First-principles data

* bixbyite In2O3 (space group Ia-3), Te on O's site, net spin 0 μB at charge +6 and 1 μB at charge +5, in a metastable form at charge +6: HISS + one-dimensional multiphonon theory with HSE06 coupling (remark: it has rearranged away from the named sites; a lower state was found; one charge is never the lowest (negative U); an unsure charge correction; one vibration describes it poorly; from an extrapolated curve; other routes probably dominate; such values missed their lab check badly, and real capture can be far faster) electron capture cross-section σ$_n$ at 300 K via direct multiphonon emission, defect charge q = +6 before capture 6.5e-16 cm²
* Ta (space group Im-3m), randomly placed Ar atoms on Ta sites, 3.0 per 100 lattice sites: PBEsol (remark: many defects may have changed form on relaxing) RMS atomic displacement from lattice sites 0.13 Å, largest principal lattice strain in any cell vs. the perfect crystal at the same volume (±2 points) 0.4 %
* α-Ga$_2$O$_3$ (R-3c) with Zr at 3.12% of the Ga positions and a dopant density of 1.3 × 10²¹ /cm³, periodic array of neutral dopants, at the undoped r2SCAN lattice: r2SCAN (remark: not checked against measurements) mean linear eigenstrain of the cell 0.613 %, relative change in lattice parameter c on relaxing the cell 0.560 %, basal-plane strain upon cell relaxation 0.639 %, relative change in lattice parameter per unit dopant concentration 4.73 Å3, calculated band gap change due to dopant-induced lattice strain alone -0.207 eV
* oxygen atom transfer between IrCl(CO)$_3$ and N$_2$O to give IrOCl(CO)$_3$ and N$_2$ in the gas phase: PW6B95-D3(BJ)//ωB97X-D3(BJ) (remark: the same calculation in ωB97M-V missed its lab check on transition metals' reaction enthalpies; a species has a lower, rearranged form) molar reaction enthalpy Δ$_r$H at T = 298 K 22.0 kJ mol⁻¹
* SiH-Si + OH⁻ reaction in water (Si–Si cleavage, (111)-like corner of the H-capped Si10 cage), 3 further explicit waters, etchant at 1 mol/L, associative path: ωB97M-V/SMD//B3LYP-D4 (remark: this method missed its lab check) gas-phase electronic contribution to ΔG‡ at 25 °C -84.1 kJ mol⁻¹, implicit solvation contribution to the free energy barrier at 25 °C 74.0 kJ mol⁻¹, zero-point energy contribution to the Gibbs free energy of activation at 25 °C 9.3 kJ mol⁻¹, thermal enthalpy part of the Gibbs energy barrier at 25 °C -2.1 kJ mol⁻¹, entropy term (-TΔS) of the free energy barrier at 25 °C 59.9 kJ mol⁻¹
* amorphous In-Ga-Zn oxide (In:Ga:Zn = 10:1:1), Ga atom (neighbours O at 1.85, 1.85, 2.03 and 2.12 Å; H at 1.66 Å; nearest metal In at 3.04 Å; 1.66 Å from the defect) at an O vacancy holding two H (charge +2; as one H on metal and a hydroxyl; the missing O was bonded to 3 In and 1 Ga; nearest metals Ga at 1.8 Å, In at 2.2 Å, In at 2.5 Å, In at 2.8 Å and In at 3.6 Å): HSE06 on r2SCAN geometries (remark: such values missed their lab check; a learned potential made the glass; includes a lasting rearrangement of the glass) C_Q (e²qQ/h) of ⁷¹Ga 16.3 MHz, quadrupolar asymmetry parameter η$_Q$ 0.68
* Ca/Ti co-doped zinc-blende Al$_{0.75}$Sc$_{0.25}$N (8.33% Ca and 8.33% Ti, as fractions of cation sites), stress-free, one quasi-random Al28Sc12Ti4Ca4N48 cell: r2SCAN+rVV10 (remark: the same calculation in HSE06 missed its lab check) calculated energy gap (counting any defect levels) 2.16 eV
* bare (100)-oriented TiC surface, ordered monolayer of the thiol C10H5F17S (R-SH → RS* + ½ H2, R = 1H,1H,2H,2H-perfluorodecyl), 2.68 molecules per nm², 1 per cell: optB88-vdW on rev-vdW-DF2 geometries (remark: this kind of calculation missed its lab check; such changes were mostly too negative; noisy by about 0.05 eV) coating-induced work function change -0.12 eV
* diamond cubic elemental silicon (space group Fd$\bar{3}$m), gold–sodium complex ($\mathrm{Au_{Si}}$–$\mathrm{Na_{i}}$), charge -2, atom: Si with 3 Si at 2.32 to 2.40 Å, 1 Au at 2.44 Å and 1 Na at 2.76 Å, 2.4 Å from the defect: r2SCAN ΔSCF (remark: such values missed their lab check; one k-point can split like atoms by about 0.3 eV; the frozen core may make Si's shifts 10 to 20% too large) Si 2p core-electron binding energy shift (ΔCEBE) relative to the pristine lattice -1.18 eV, initial-state term of ΔE$_B$(Si 2p) (defective minus perfect crystal) -1.12 eV, core-hole screening component of the silicon 2p XPS chemical shift vs. the defect-free crystal -0.06 eV
* hydroxylated (0001) face of La$_2$O$_3$ in the hexagonal phase with an areal density of 10.0 OH per nm², band of the Mo-O stretch of O bonded to three La and Mo (mixed with the symmetric La-O stretch of O bonded to three La and Mo; one mode per cell) at the reacting site after the step O-H* + MoO2Cl2 → O-MoO2Cl* + HCl, 1.2 nm² cell: PBEsol (remark: one of several forms of this termination; the product may have lower forms) mean internuclear distance r of the bonds taking part in the stretch 1.822 Å
* ferroelectric LiNbO3 (space group R3c), Bi on Nb's site: DD-RSH-CAM (remark: spin-orbit coupling matters here, and is left out; the carriers may be the host's own; a charge may not be stable) trap level E$_t$ − E$_v$ (4+/0) 1.91 eV, trap depth E$_c$ − E$_t$ (4+/0) 4.28 eV
* short-circuited metal-insulator-metal stack (metal: W(110), insulator: wurtzite AlN(0001)), 8 cation planes thick, bcc W strained to fit the film, abrupt single-domain model, polarized from bottom to top, with one N vacancy in the outermost layer at the bottom interface, one per 42 Å², neutral cell: LDA on r2SCAN+rVV10 geometries (remark: not checked against measurements) uncorrected energy cost of creating a vacancy, taking N$_2$ at 0 K as the reference state 3.07 eV
* the gas-phase ligand exchange SiHCl(CH3)2 + BH3 → SiH2ClCH3 + BH2CH3: transition-state theory with Eckart tunneling on PBE0-D3(BJ)//ωB97X-D3(BJ) (remark: not checked against measurements) log₁₀[k$_∞$(100 °C)/(cm³ molec⁻¹ s⁻¹)] -18.9, log₁₀[k$_∞$(200 °C)/(cm³ molec⁻¹ s⁻¹)] -17.9, log₁₀[k$_∞$(300 °C)/(cm³ molec⁻¹ s⁻¹)] -17.2, log₁₀[k$_∞$(400 °C)/(cm³ molec⁻¹ s⁻¹)] -16.8
* extra Mg atom in H-free amorphous silicon oxycarbide with 9% C, Fermi level at mid-gap: r2SCAN+rVV10 on r2SCAN geometries (remark: not checked against measurements; the glass is a bond-switching model; no lower charge was tried) equilibrium charge state 0.00 e
* (101) surface of α-cristobalite SiO$_2$ with 4.9 Q³ silanols/nm², band of the antisymmetric Mo-Cl stretch of Cl bonded to Mo (the lower in wavenumber of 2 such; one mode per cell) at the reacting site before the step O-MoCl4* + AlMe3 → O-MoMeCl3* + AlMe2Cl (earlier: MoCl5 binds at O-H and loses Cl as HCl), 1.6 nm² cell: PBEsol mean internuclear distance r of the bonds taking part in the stretch 2.277 Å
* dissociation of adsorbed N$_2$O into adsorbed N$_2$ and O on N(CH$_3$)$_2$-precovered Mo(110) (4.5 N(CH$_3$)$_2$ per nm²), 1.12 nm² cell: harmonic transition-state theory on optB88-vdW//rev-vdW-DF2 (remark: the same calculation in rev-vdW-DF2 missed its lab check on clean surfaces' barriers; the barrier may be far too high, as the path may not begin at the reactant's lowest pose; the barrier may be far too high, as the top wasn't joined to the reactant; any barrier to entering the layer is left out; no saddle, as the path falls straight to the products) log10 of the probability of reaction per impinging gas molecule at 300 °C, provided the layer does not block it 0.0
* gas-phase dissociative electron attachment e⁻ + PCl2(OSiMe3) → PCl(OSiMe3)⁻ + Cl: CCSD(T)//ωB97X-D3(BJ) (remark: not checked against measurements) thermodynamic threshold energy at 0 K 2.42 eV
* SiO$_2$/4H-SiC(11$\bar{2}$0), O atom (bonded to 3 Si at 1.76 to 1.86 Å; 3.6 Å from the defect's centre; 3.5 Å into the amorphous SiO2 from the interface) at an O vacancy (charge +2; 2.0 Å into the amorphous SiO2 from the interface) in a stack: PBEsol ΔSCF on HSE06 geometries (remark: atoms' shifts narrowly missed their lab check; one small model of the interface; atoms move off their sites; a final state kept from drawing electrons into an empty level) defect-induced shift in the O 1s binding energy of the same atom 2.67 eV, O 1s ΔBE, initial-state part (with defect minus without, same atom) 3.58 eV, final-state component of the O 1s CLS vs. the same atom in the defect-free cell -0.91 eV
* amorphous In-Zn oxide (In:Zn = 2:1), In atom (bonded to 6 O; to 5 O without the defect; 2.77 Å from the defect) at interstitial H (charge -1; as a hydroxyl; nearest metals Zn at 2.5 Å, Zn at 2.6 Å, In at 2.7 Å, In at 2.8 Å and In at 2.9 Å): HSE06 on r2SCAN geometries (remark: such values missed their lab check, which had only other elements; a learned potential made the glass; metals trap two of the electrons, and in HSE06 such forms are almost never as stable as charge +1; includes a lasting rearrangement of the glass; the sign means little, as η is near 1) ¹¹⁵In nuclear quadrupole coupling constant (C_Q) -199 MHz
* bare tetragonal SrTiO3(001), SrO-ended, ordered monolayer of the alcohol C12H26O (R-OH → RO* + H*, R = dodecyl, H* on a surface anion), 3.3 molecules per nm², 1 per cell: optB88-vdW on rev-vdW-DF2 geometries (remark: not checked against measurements) reaction energy per molecule relative to the uncoated surface and gas-phase molecules (negative = favorable) -2.67 eV
* monoclinic ZrO2 (space group P21/c), Sn on Zr's site, net spin 0 μB at charge 0 and 1 μB at charge -1: r2SCAN (remark: one charge is never the lowest (negative U); the host also self-traps holes; such values missed their lab check) free-to-bound emission linewidth at 0 K (hole capture in charge state -1) 0.60 eV
* initially bare amorphous InGaZnO4, after adsorbing 6.0 HCl per nm², 1.16 nm² cell: r2SCAN+rVV10 (remark: a rebuilt layer, which a real surface needn't reach; from a provisional projection; one patch of a glass that a learned potential made) mean ICOHP for Cl-Ga pairs where the added Cl binds to 1 Ga -6.81 eV, avg. Cl-Ga bond order from ICOBI, added Cl on 1 Ga 0.85
* tungstic oxide (space group P2$_1$/c), scandium-on-tungsten substitution: r2SCAN with HSE06 band edges (remark: less sure for a partly filled d or f shell; a charge may not be stable; the host's gap is unsure) trap level E$_t$ − E$_v$ (2+/+) 0.90 eV, trap depth E$_c$ − E$_t$ (2+/+) 2.21 eV, trap level E$_t$ − E$_v$ (+/0) 1.02 eV, trap depth E$_c$ − E$_t$ (+/0) 2.09 eV
* amorphous oxide of In and Ga in the atomic ratio 3:1, In atom (bonded to 5 O; 3.08 Å from the defect) at interstitial H (charge -1; as a hydroxyl; nearest metals Ga at 2.3 Å, In at 2.7 Å, In at 2.8 Å, In at 2.9 Å and In at 3.1 Å): r2SCAN (remark: such values missed their lab check, which had only other elements; a learned potential made the glass; metals trap two of the electrons, and in HSE06 such forms are almost never as stable as charge +1; includes a lasting rearrangement of the glass) ¹¹⁵In nuclear quadrupole coupling constant (C_Q) -314 MHz, quadrupolar asymmetry parameter η$_Q$ 0.73